First-principles data

rocksalt aluminum antimonide by DFT-PBEsol → calculated density 5.341 g/cc, ⟨dNN⟩ 2.849 Å, lattice parameter along the a axis 5.698 Å, closest interatomic contact involving aluminum 2.849 Å [measured: AlSb (cubic, F-43m): density = 4.26 g/cm³ (298 K)]